Calculated properties

r2SCAN+rVV10 gives UP2S7 (Fddd) (at 300 K) a median free path of the heat carriers of 61 nm, a κ-weighted median phonon speed of 1.9 km/s and a median lifetime of the phonons responsible for heat conduction of 29 ps. r2SCAN with spin–orbit coupling gives mobile holes (h⁺) in VSnAgO$_5$ (C2/c) (remark: The undoped crystal's own electrons and holes change the coefficient by 10 μV/K or more up to 10¹⁸ per cm³ at 900 K, and the second set's often at heavier doping and lower temperature too. Those values hang on the gap, and on giving electrons and holes the same relaxation time. r2SCAN usually makes a gap too narrow. HSE06 gives these bands a gap of 2.76 eV; The holes are so heavy that they may hop rather than move in bands, which the calculation assumes) a Seebeck coefficient α for a doping density of 1e+18/cm³ at 900 K of 797 μV/K, a Seebeck coefficient α for a doping density of 1e+19/cm³ at 900 K of 626 μV/K, a Seebeck coefficient α for a doping density of 1e+20/cm³ at 900 K of 427 μV/K and a Seebeck coefficient α for a doping density of 1e+21/cm³ at 900 K of 226 μV/K.